Q: What does DFT-r2SCAN give for S diffusion along the Σ3 (111)[1-10] symmetric tilt grain boundary in fcc Ir (remark: this method missed its lab check; the defect probably lies lower away from the boundary)?
A: The solute segregation energy from the preferred site in bulk iridium (negative for binding) is -0.21 eV.